DFT-LDA predicts that Hg3ZnS2Te2 [P3m1] (under biaxial strain of +1.2% in the (0001) plane) has a volume per atom of 27.6 Å³/atom.